First-principles data

transition-state theory on rev-vdW-DF2//r2SCAN+rVV10 run on clean W(110), reaction [C4H9S]* + Hf(NMe2)4 → NMe2* + [C4H9S]Hf(NMe2)3 (Hf(NMe2)4 = tetrakis(dimethylamido)hafnium) at a full inhibitor layer of butanethiol (bound by BuSH → C4H9S* + ½ H2; 6.1 per nm²), 1.48 nm² cell, gas at 10 Pa (remark: not checked against measurements; an inhibitor lifts off the surface, over an unknown barrier; from a constrained structure, not a true saddle; the final products' energy is unknown; with estimated vibrations) finished: log10 of the net rate per site in s⁻¹ at 150 °C, for this reaction in the absence of competing ones = -101.5, log10 of the net rate per site in s⁻¹ at 250 °C, for this reaction in the absence of competing ones = -83.4, log10 of the net rate per site in s⁻¹ at 350 °C, for this reaction in the absence of competing ones = -71.1
transition-state theory on r2SCAN+rVV10 run on bare C54-TiSi2(001), reaction Hf(NMe2)4 → C8H23HfN4* + H* (by C-H scission; Hf(NMe2)4 = tetrakis(dimethylamido)hafnium) at a full inhibitor layer of butanethiol (bound by BuSH → C4H9S* + H*; 5.1 per nm²), less one molecule per cell,, 1.57 nm² cell, gas at 10 Pa (remark: not checked against measurements; a product has no bond to the surface, and might desorb; an unconfirmed saddle; assumes that the H is carried off; the slab has a lower form; with estimated vibrations) finished: log10 of the net rate per site in s⁻¹ at 150 °C, for this reaction in the absence of competing ones = -23.9, log10 of the net rate per site in s⁻¹ at 250 °C, for this reaction in the absence of competing ones = -20.7, log10 of the net rate per site in s⁻¹ at 350 °C, for this reaction in the absence of competing ones = -18.5